Calculated properties

1. gas-phase dissociative electron attachment e⁻ + AlMe2(OiPr) → AlMe(OiPr)⁻ + CH3: PBE0-D3(BJ)//ωB97X-D3(BJ) (remark: not checked against measurements) thermochemical reaction threshold ΔE(0 K) 2.34 eV
2. gas-phase dissociative electron attachment e⁻ + AlMe(OH2) → Al(OH2)⁻ (rearranged) + CH3: CCSD(T)//ωB97X-D3(BJ) (remark: not checked against measurements) thermochemical reaction threshold ΔE(0 K) 0.16 eV
3. dissociative electron ionisation of an isolated AlOF₂ molecule into AlF₂⁺, atomic oxygen and 2 outgoing electrons: CCSD(T)//ωB97X-D3(BJ) (remark: not checked against measurements) thermochemical reaction threshold ΔE(0 K) 13.18 eV
4. gas-phase dissociative electron attachment e⁻ + AlCl2(OEt) → AlCl2 + OEt⁻: r2SCAN-D4//ωB97X-D3(BJ) (remark: not checked against measurements) thermochemical reaction threshold ΔE(0 K) 3.03 eV